compound, symmetry, system, functional, remark, result, expt.
SiSe, No. 36, "2D sheet, 3-layer", rVV10, -, theoretical smallest direct gap 0.602 eV, -
Ru₄Ba₄As₃P, No. 107, -, DFT (PBEsol), -, volume 27 Å³/atom, -
AlSr₂GeAs(0 1 0) surface, No. 11, d_slab = 12.8 Å, hybrid DFT (HSE06), -, theoretical smallest direct gap 0.666 eV, -
MgLiBN₂, No. 119, -, hybrid DFT (HSE06), -, lattice constant a 3.770 Å; lattice constant c 8.860 Å; density 1.848 g/cm³; mean distance to the nearest neighbour 1.633 Å; shortest distance between two atoms 1.334 Å, MgLiBN2 (tetragonal): density 1.81 g/cm³ (X-ray density)
GdScSi, I4/mmm, "(100) surface, 8.3 Å film", SevenNet-l3i5 (machine-learned potential), -, surface energy 1.0 J/m2, -
SnGe₈C, No. 8, -, WC, -, density of states within about 0.4 eV of the Fermi level 0.124 states/eV per atom, -
CePt2RhB, P4/mmm, -, DFT (r2SCAN), -, largest spin moment on one atom 0.598 μB, -
Lu₃Y₂LaN₆, No. 12, -, hybrid DFT (HSE06), -, theoretical band gap 1.0 eV, -
TaZr₃Te₈, No. 166, "2D sheet, 2-layer", r2SCAN+D3(BJ), -, mean distance to the nearest neighbour 2.851 Å; height between the outermost atoms 10.66 Å; mean spacing of the layers 7.018 Å, -
NaO3Cl, P213, "Sr substituting for Na, 1 in 8", r2SCAN+D4, -, net spin moment of the cell 1 μB; largest spin moment on one atom 0.076 μB, -
Mn3Ir2Se8, C2/m, -, hybrid DFT (HSE06), not the ground state, magnetic moment 0.8 μB/atom, -
Ba₂Se₃, No. 36, -, DFT-LDA, -, theoretical smallest direct gap 1.192 eV, -
ScY₂Mg, No. 99, "neutral interstitial magnesium, 32-site supercell", HISS, -, density of states within about 0.4 eV of the Fermi level 0.915 states/eV per atom, -
Fe₂VS₄, No. 6, -, DFT (r2SCAN), -, density of states within about 0.4 eV of the Fermi level 0.591 states/eV per atom, -
In₂NSb, No. 26, -, PET-OMat-S (machine-learned potential), -, volume 25 Å³/atom, -
Cu, -, -, DFT (PBEsol), -, density of states within about 0.4 eV of the Fermi level 0.299 states/eV per atom, -
AlGaCu₂Pd₂Zr₂, No. 115, "neutral palladium on the copper site, 32-site supercell", DFT (r2SCAN), -, mean outward shift of the defect site's first shell of neighbours 0.033 Å; largest shift of a host atom 0.043 Å, -
Ga₃Fe, No. 136, "substitutional niobium on the iron site, 1 of 8 replaced", DFT (PBEsol), -, substitution energy 2.1 eV, -
PtCs₂Cl₂Br₂, No. 25, "neutral vacancy on the bromine sublattice, pure-element reservoirs, 28-atom supercell", DFT (r2SCAN), -, formation energy 2.7 eV, -
Fe5Ga, C2/m, -, HISS, -, density of states within about 0.2 eV of the Fermi level 0.315 states/eV per atom; spin polarisation near the Fermi level -36.15 %; largest spin moment on one atom 3.057 μB, -
Zn₂Sr₄LaBa₃, No. 38, -, DFT (r2SCAN), -, mean distance from La to its 13 nearest neighbours 3.922 Å, -
GdTe₂, No. 129, -, DFT (PBEsol), -, spin polarisation near the Fermi level -73.65 %; largest spin moment on one atom 6.925 μB, -
wurtzite-derived Mg₂SbN₃, No. 36, -, PET-OMat-S (machine-learned potential), -, formation energy -0.4 eV/atom, -
ScHfIrCo, F-43m, "neutral Ir-on-Hf antisite, 32-atom cell", DFT (r2SCAN), -, density of states within about 0.4 eV of the Fermi level 0.407 states/eV per atom; spin polarisation near the Fermi level 29.90 %; net spin moment of the cell 9.282 μB; largest spin moment on one atom 1.590 μB, -
Zn2ZrF8, C2/m, "(001) surface, 8.5 Å film", vdW-DF3-opt2, doubtful: it includes the strain energy of another functional's geometry, surface energy 0.2 J/m2, -
Al₂Ga₂As₃Sb, No. 35, "substitutional sulfur on the arsenic site (site 1 of 2), 1 of 12 replaced", WC, -, theoretical widest gap near the Fermi level 0.287 eV; theoretical gap between filled and empty levels 0.000 eV, -
AlRh₄(1 1 0) surface, No. 87, d_slab = 16.9 Å, HISS, -, theoretical band gap 0.0 eV, -
Rb₂HOBr(0 1 0) surface, No. 11, d_slab = 6.6 Å, HISS, -, electron affinity 1.1 eV, -
Mo₂Ba₄S₇O, No. 12, -, PET-MAD-S 1.6 (machine-learned potential), -, volume 23 Å³/atom, -
Ga5Al7, C2/m, "(100) surface, 13.1 Å film", r2SCAN+D4+SOC, -, work function 4.3 eV, -
InCu₆O₈, No. 225, -, DFT-LDA, -, density of states within about 0.4 eV of the Fermi level 0.438 states/eV per atom, -
LaPtAs, P63/mmc, -, DFT (r2SCAN), -, lattice constant a 4.379 Å; lattice constant c 16.27 Å, -